Calculated properties

Calculations on Ag on Hf's site in 1T-HfS2 [P-3m1] with HSE06 yield a distance from the Ag atom to its nearest neighbour, S (charge -3) of 2.72 Å and a displacement of the Ag atom from the lattice site (charge -3) of 0.03 Å.